Simulation summary

Within r2SCAN, a Ga atom (bonded to 4 O at 1.80 to 1.89 Å) in amorphous InGaZnO4 generated with a cooling rate of 3 K/ps (defect-free, quenched sample 5) (remark: such values missed their lab check; a learned potential made the glass) is found to have a gallium-71 quadrupolar coupling C_Q of 16.3 MHz and an electric field gradient asymmetry parameter of 0.72.